Calculated properties

With Stillinger-Weber (force field), we obtain for Hg2STe (P3m1) (+2% uniaxial strain along [0001], other dimensions held) a total energy per atom referenced to zero strain of 2.906 meV atom⁻¹ and an axial stress under uniaxial loading (tensile positive) of 1.599 GPa.

Calculations on HfSiC2 (R3m) with BLYP (remark: doubtful) yield a directional harmonic mean hole mass ⟨1/m_h*⟩⁻¹ of 1.334 mₑ.